First-principles data

When MgZn17In in R3m, No. 160 is calculated with r²SCAN, the states at the Fermi level per eV per atom of its element (Zn 3d) is 0.008, the states at the Fermi level per eV per atom of its element (In 5s) is 0.15 and the states at the Fermi level per eV per atom of its element (In 5p) is 0.48.
We ran r²SCAN on Li2BaAsH in Cmcm and found that its energy above hull is 0.0 meV/atom, its cohesive energy is 2.99 eV/atom and its density is 4.01 g/cm³.
When SrYCu10 in Pmmm, No. 47 is calculated with r²SCAN, the plasma frequency is 5.20 eV, the rms Fermi velocity is 5.73 ×10⁵ m/s, the resistivity times mean free path is 11.9 ×10⁻¹⁶ Ω m², the lowest plasma frequency is 3.81 eV, the highest plasma frequency is 6.92 eV and the resistivity times mean free path along best axis is 7.26 ×10⁻¹⁶ Ω m².
When V6RuGa in Pm-3, No. 200 is calculated with r²SCAN, the electrons per atom (filled shells, Ga 4p) is 2.7 and the band centre from the Fermi level (filled shells, Ga 4p) is -3.15 eV.
We ran r²SCAN on LaPd5P in P4/mmm, No. 123 and found that its absorption of a small sphere in water (400 to 700 nm) is 15 μm²/μm³ and its absorption of a small sphere in water (700 to 1350 nm) is 5.2 μm²/μm³.
We ran r²SCAN on Sc2HfCu4Si4 in Immm, No. 71 and found that its quadrupole coupling size (Hf) is 752 MHz, its highest NQR line (Hf) is 161 MHz, its field gradient Vzz (Cu) is -2.18 ×10²¹ V/m², its field gradient's asymmetry (Cu) is 0.05, its quadrupole coupling size (Cu) is 11.6 MHz and its highest NQR line (Cu) is 5.81 MHz.
When Ca2Au3Ga4Al in P-4m2, No. 115 is calculated with r²SCAN, the mean Bader charge (Ca) is 1.44 e, the mean Bader charge (Au) is -1.30 e, the mean Bader charge (Ga) is -0.04 e and the mean Bader charge (Al) is 1.18 e.
We ran r2SCAN+rVV10 on La3SbAsO in P21/m, No. 11 and found that its plasma frequency is 2.06 eV, its rms Fermi velocity is 3.49 ×10⁵ m/s, its resistivity times mean free path is 43.6 ×10⁻¹⁶ Ω m², its lowest plasma frequency is 1.47 eV, its highest plasma frequency is 2.30 eV and its resistivity times mean free path along best axis is 35.8 ×10⁻¹⁶ Ω m².